Ba2CeReO6 (space group C2/m) by r2SCAN+U → Re quadrupolar coupling constant C_Q (absolute value) 23.3 MHz, maximum rhenium nuclear quadrupole resonance (NQR) frequency 6.84 MHz